## LuZr₂Pt₃Sn₂Bi (space group Imm2), (0 1 0) facet
r²SCAN results
specific surface energy: 1.7 J m-2

## cesium scandium oxide Cs₅Sc₄O₈ (space group Cmmm), (0 1 0) facet
r2SCAN+rVV10 results
specific surface energy: 0.1 J m-2